| Compound | Symmetry | System | Theory | Remark | Result |
|---|---|---|---|---|---|
| tetragonal Ru2NiGeSi2 (110) | P4/mmm, No. 123 | 4.2 Å thin film | BEEF-vdW | doubtful: it includes the strain energy of another functional's geometry | surface energy σ 1.2 J/m2 |
| HfNb2IrO8 | Cmmm | (010) surface, 10.2 Å film | PBEsol+DMFT | - | highest long-lived on-site d-electron moment in the paramagnetic (PM) phase 0.020 μB; maximum instantaneous local moment of a d shell 1.409 μB |
| monoclinic Nb2TaV2Al | C2/m, No. 12 | - | SCAN | doubtful: it includes the strain energy of another functional's geometry | enthalpy of formation -0.1 eV/atom |
| orthorhombic ordered In0.375Ga0.625Sb | Pmm2, No. 25 | neutral Ga on the In site (site 3 of 3), 32-atom supercell, elemental reference states | SG4 | - | defect formation enthalpy ΔHf -0.2 eV |